Crystal	Symmetry	Case	Functional	Remark	Result
SrPdSb	#109	-	vdW-DF-cx	-	density of states within about 0.4 eV of the Fermi energy 0.450 states/eV per atom
Ta4TiC5	R-3m	Si substituting for C (site 2 of 3), 1 in 20	r²SCAN+SOC	-	density of states within about 0.4 eV of the Fermi energy 0.296 states/eV per atom
Au2Ag7InSn2	P3m1	neutral Au vacancy (next to 6 Ag and 6 Au), 48-atom cell	HSE06	-	density of states within about 0.4 eV of the Fermi energy 0.270 states/eV per atom
TiIr₂In	#139	point defect Hf(Ti), 12.5% Hf-doped	vdW-DF-cx	-	density of states within about 0.4 eV of the Fermi energy 0.308 states/eV per atom
Ir₇Ga	#225	point defect Hg(Ga), 1/4 substitution	r2SCAN	doubtful	density of states within about 0.4 eV of the Fermi energy 0.764 states/eV per atom
YZnGa₅	#123	-	HSE06	-	density of states within about 0.4 eV of the Fermi energy 0.300 states/eV per atom
Na₃B₂₀	#10	point defect F(B) (site 2 of 6), 1/40 substitution	HISS	-	density of states within about 0.4 eV of the Fermi energy 0.063 states/eV per atom
Ru₂Al₃	#139	point defect Co(Ru), 1/10 substitution	r²SCAN+rVV10	-	density of states within about 0.4 eV of the Fermi energy 0.255 states/eV per atom
FeAlGe	#131	point defect Ga(Al), 25% Ga-doped	PBEsol	-	density of states within about 0.4 eV of the Fermi energy 0.671 states/eV per atom
ZrWN₂	#187	point defect W(Zr) (q = 0), supercell size: 32 atoms	r²SCAN+SOC	-	density of states within about 0.4 eV of the Fermi energy 0.384 states/eV per atom
Zr₂C	#164	-	LDA	-	density of states within about 0.4 eV of the Fermi energy 0.859 states/eV per atom
Sr₃OsO₆	#2	-	OFR2	-	density of states within about 0.4 eV of the Fermi energy 0.342 states/eV per atom; DOS spin polarization near EF 82.34 %; maximum spin magnetic moment on a single atom 1.308 Bohr magnetons
NbS2	Cm	-	PBEsol	-	density of states within about 0.4 eV of the Fermi energy 0.721 states/eV per atom
Ti₈In₂C₃N₃	#164	point defect W(Ti) (next to 6 C), 12.5% W-doped	HSE06	-	density of states within about 0.4 eV of the Fermi energy 0.312 states/eV per atom
Mn₂RuZnN	#123	-	HSE06	-	density of states within about 0.4 eV of the Fermi energy 0.308 states/eV per atom; DOS spin polarization near EF -18.31 %; maximum spin magnetic moment on a single atom 3.553 Bohr magnetons
VSn₃S₈	#166	point defect Sb(S) (next to 3 Sn), 1/16 substitution	LDA	-	density of states within about 0.4 eV of the Fermi energy 0.310 states/eV per atom; net magnetic moment of the simulation cell (spin only) 0.001 Bohr magnetons; maximum spin magnetic moment on a single atom 0.004 Bohr magnetons
Mo₄Cr₅	#139	point defect V(Mo) (q = 0), supercell size: 27 atoms	LDA	-	density of states within about 0.4 eV of the Fermi energy 0.850 states/eV per atom
Mo₂CrMn₃	#166	point defect Mo(Mn) (q = 0), supercell size: 24 atoms	r2SCAN	-	density of states within about 0.4 eV of the Fermi energy 1.215 states/eV per atom
Mn₄Ir₇Ge₆	#229	point defect Ag(Ir) (6-fold site), 1/14 substitution	rev-vdW-DF2	not the ground state	density of states within about 0.4 eV of the Fermi energy 0.604 states/eV per atom; DOS spin polarization near EF 11.49 %; net magnetic moment of the simulation cell (spin only) 33.17 Bohr magnetons; maximum spin magnetic moment on a single atom 3.738 Bohr magnetons
Mg₆ZnAl	#156	point defect Zn(Mg) (q = 0) (site 2 of 2), supercell size: 72 atoms	PBEsol	-	density of states within about 0.4 eV of the Fermi energy 0.397 states/eV per atom
Cu3Au-type PtNi₃	-	point defect Au(Pt), 1/8 substitution	HSE06	doubtful: the cells may be in different spin or electronic states, so their differences needn't come from the stated change	density of states within about 0.4 eV of the Fermi energy 0.347 states/eV per atom; DOS spin polarization near EF -59.06 %; net magnetic moment of the simulation cell (spin only) 27.21 Bohr magnetons; maximum spin magnetic moment on a single atom 1.114 Bohr magnetons
Au3Ag7Zn	P3	-	mBEEF	doubtful	density of states within about 0.4 eV of the Fermi energy 0.239 states/eV per atom
Ag₂SnAsSe₄	#1	-	OFR2	-	density of states within about 0.4 eV of the Fermi energy 0.400 states/eV per atom
Y2PTe	R-3m	neutral Te vacancy, 28-atom cell	PBEsol	-	density of states within about 0.4 eV of the Fermi energy 0.408 states/eV per atom